| crystal | space group | system | theory | remark | surface energy γ [J m⁻²] | measured |
|---|---|---|---|---|---|---|
| tetragonal ordered Hf₀.₅Ti₀.₅N | P4/mmm, no. 123 | (110) slab, 8.7 Å thick | PET-OMat-S (machine-learned potential) | - | 1.08 | - |
| zinc selenide (ZnSe) | - | (110) slab, 15.9 Å thick | CHGNet 0.3.0+D3(BJ) (machine-learned potential) | - | 0.51 | surface energy = 0.6 J/m² ((110) face, fracture energy, fracture experiments) |
| NiAs-type zirconium monotelluride | P6₃/mmc, no. 194 | (112̄0) slab, 3.7 Å thick | PBEsol | doubtful: it includes the strain energy of another functional's geometry | 0.95 | - |
| B1 indium nitride | - | (001) slab, 9.3 Å thick | PET-OMat-S (machine-learned potential) | - | 0.68 | - |